First-principles data

compound; space group; system; functional; result
gamma-SnF2; -; substitutional In impurity at the Sn site (InSn), dopant: In, 25%; PBEsol; "net spin moment of the cell 1 μB; largest spin moment on one atom 0.426 μB"
Al3Sb2P; I-4m2; -; HSE06; calculated band gap 1.52 eV
In2Ga2AlSb5; R3m; substitutional Cd impurity at the Al site (CdAl), substituted fraction x = 1/4; optB88-vdW; calculated gap between filled and empty levels 0.000 eV
CdSe; -; (10-10) film, about 15 Å thick; PBEsol; "lattice constant a 4.308 Å; lattice constant b 7.031 Å; mean distance to the nearest neighbour 2.602 Å; height between the outermost atoms 12.95 Å"